Computed values

formula  space group  system  theory  remark  result
cyclo[CCH2CH2CHCHCH2CH2CH] adsorbed on Ir(100)  -  -  rev-vdW-DF2  some starts fell apart, so it may be short-lived  shortest C–Ir bond length between adsorbate and surface 2.06 Å; shortest H–Ir bond length between adsorbate and surface 1.90 Å; longest C-C bond length in the adsorbate 1.55 Å; d(C–H) in the adsorbate 1.17 Å
(0001) surface of AlN with three fluorine atoms for every four outermost aluminum atoms  -  surface F atom (bonded to Al, and to Al of the adsorbate; 0.1 Å below the adsorbate-free surface's top heavy atom) beside intact adsorbed AlMe3, coverage 1.00 per nm²  PBEsol ΔSCF on r²SCAN+rVV10 geometries  its lab check passed, but had no case like this; the slab has an unscreened polarization field; the slab's own field lowers the top's lines by roughly 0.55 eV against the substrate's; a bond of the surface opens  F 1s core ionization energy (relative to the vacuum level of the surface with no adsorbate, calibrated using one experimental peak) 693.20 eV
cubic diamond (C)  -  (N_{C} + S_{C}) complex, charge +2, spin 1/2, about C3v symmetry, nucleus: C with 1 N at 1.49 Å and 3 C at 1.52 to 1.56 Å, 1.49 Å from the atom with the most spin, mean of 3 alike  DD-PBE0 on HSE06 geometries  -  carbon-13 contact hyperfine coupling -5.32 MHz; dipolar ¹³C hyperfine coupling constant T (A∥ = a_iso + 2T) 1.10 MHz; Voronoi atomic spin population ρ -0.004 electrons
CaNiIn4  #63  -  PBEsol  not checked against measurements  electron-phonon coupling parameter 0.294; λtr along the a axis 0.280; transport e-ph coupling strength in the b direction, λtr,b 0.301; transport EPC constant λtr (c axis) 0.300; logarithmic average phonon frequency ω_log 10.7 meV
amorphous oxide of In and Ga in the atomic ratio 1:1  -  O atom (neighbours Ga at 1.83 Å (which has 4 O), Ga at 1.86 Å (3 O), Ga at 2.07 Å (5 O); 3.28 Å from the defect) at an O vacancy holding one H (charge 0; as H on metal; the missing O was bonded to 2 In and 1 Ga; nearest metals Ga at 2.0 Å, In at 2.0 Å, In at 2.1 Å, In at 3.7 Å and Ga at 3.7 Å)  LAK on r²SCAN geometries  not checked against measurements; a learned potential made the glass; it may ionize in a larger cell; this form is never the stable one in HSE06  ¹⁷O a_iso -99.0 MHz; ¹⁷O hyperfine tensor eigenvalue closest to zero -88.0 MHz; oxygen-17 principal hyperfine parameter A of intermediate magnitude -88.0 MHz; principal ¹⁷O hyperfine coupling constant of largest magnitude -121 MHz
amorphous oxide of In and Zn in the atomic ratio 1:3  -  O atom (bonded to 4 Zn; 3.08 Å from the defect) at interstitial H (charge +1; as a hydroxyl; nearest metals Zn at 2.4 Å, Zn at 2.5 Å, In at 2.6 Å, In at 2.9 Å and Zn at 2.9 Å)  r2SCAN  not checked against measurements; a learned potential made the glass; includes a lasting rearrangement of the glass; without the cell's charged background, about 0.2 eV higher per unit of positive charge; with the core hole its sign may differ  O 1s XPS binding energy shift (initial-state approximation) referenced to the mean of all O sites in the defect-free film -0.02 eV; ΔEB(O 1s, initial state) with respect to the same site in the defect-free cell 0.09 eV
ZB ZnS(110) at a coverage of 1 H2S per top-layer Zn (2/3 as H2S*, 1/3 as SH* + H*)  -  band of the less bonded S-H stretch of hydrogen-bonded SH2 bonded to Zn (the lower in wavenumber of 2 such; one mode per cell) at the reacting site after the step S-H* + SiMe3(NMe2) → S-SiMe3* + HNMe2, 1.2 nm² cell  r²SCAN+rVV10  the product may have lower forms  harmonic vibrational frequency 2377 cm^-1; harmonic frequency of the deuterated isotopologue (D replacing H) 1707 cm^-1
amorphous In-Ga oxide (In:Ga = 1:2)  -  In atom (bonded to 6 O; to 5 O without the defect; 3.27 Å from the defect) at an O vacancy holding one H (charge -1; as H on metal; the missing O was bonded to 1 In and 2 Ga; nearest metals Ga at 1.5 Å, In at 1.6 Å, Ga at 2.3 Å, Ga at 3.3 Å and In at 3.4 Å)  LAK on r²SCAN geometries  such values missed their lab check, which had only other elements; a learned potential made the glass; metals trap two of the electrons, and in HSE06 such forms are almost never as stable as charge +1  C_Q (e²qQ/h) of ¹¹⁵In -379 MHz
β-Ga2O3  C2/m  F on O's site next to Fe on Ga's site, charge +1, spin 5/2, on the O site with 3 Ga at a mean 1.91 Å and the Ga site with 6 O at a mean 2.00 Å, about C1 symmetry, nucleus: F with 2 Ga at 1.92 to 2.20 Å and 1 Fe at 2.19 Å, part of the defect, 2.19 Å from the atom with the most spin  DD-PBE0 on HSE06 geometries  -  ¹⁹F isotropic hyperfine interaction A_iso 46.8 MHz; ¹⁹F axial hyperfine parameter (A∥ − a_iso)/2 15.0 MHz; Voronoi atomic spin population ρ 0.037 electrons
clean Pt(111)  -  O atom (bonded to 3 Pt of the surface) of the adsorbed product of the step OMe* → O* + CH3* (earlier: OMe is adsorbed alone), coverage 0.94 per nm²  r²SCAN ΔSCF on r²SCAN+rVV10 geometries  the program warned about the relaxation's electronic state; the product may have lower forms  O 1s binding energy (referenced to the Fermi level, calibrated to one measured line) 529.84 eV
a-InGaZnO4 surface at a coverage of 6.9 OH/nm²  -  band of the skeletal bend at Al bonded to four O (the lower in wavenumber of 2 such; 4 modes per cell) at the reacting site after the step O-AlMe(OiPr)* + H2O → O-Al(OH)(OiPr)* + CH4 (earlier: AlMe2(OiPr) monomer binds at O-H and loses Me as CH4), 1.2 nm² cell  rev-vdW-DF2  such values missed their lab check in r2SCAN+rVV10; one small patch, and a learned potential made the glass; the product may have lower forms  intensity-weighted average harmonic wavenumber 428 cm^-1
Re_2/CH3–Si(111) (one CH3 on each top-layer Si atom)  -  lowest form found, unreacted with the surface  PBEsol  the same calculation in r2SCAN+rVV10 missed its lab check; rests on an intact structure that is metastable against reacting with the surface; a cluster reacted with the surface in this method  binding energy per atom relative to isolated adatoms (positive = bound) 2.41 eV; energy to remove one atom from the cluster as an isolated adatom 4.83 eV; E_f/atom, referenced to the bulk metal 6.30 eV; cohesive energy per atom of the adsorbed cluster, including its bonding to the surface, vs. free atoms (positive = bound) 2.49 eV
LaSi2  I41/amd  randomly placed La vacancies, 6.2 per 100 lattice sites, or 19% of the La sites  PBEsol  from only two cells  minimum interatomic distance r_min for La-La pairs 3.97 Å; smallest separation between any lanthanum atom and its nearest silicon neighbour 3.03 Å; minimum interatomic distance r_min for Si-Si pairs 2.29 Å
ZnTe  F-43m  Sn on Zn's site, neutral, Sn relaxed off the site, like an interstitial beside a vacancy  r2SCAN  -  Sn off-site displacement Δr 1.74 Å
adjacent substitutional hafnium (on the molybdenum site) and oxygen (on the sulfur site) in free-standing monolayer 2H-MoS2  -  -  HSE06  may be a broken-symmetry spin state; such sites, shapes and spins missed their lab check  total spin magnetisation (q = 0) 0.0 μ_B
one Zn atom on suspended single-layer 1H-MoTe2 with two vertically aligned Te vacancies, one per face  -  -  HSE06+rVV10 on r²SCAN+rVV10 geometries  not checked against measurements; the path didn't fully converge; may not be converged; a trap on the path costs more to leave; assumes that the spin changes freely; leaving the opening costs more  trans-sheet penetration energy barrier measured from the as-landed position 0.40 eV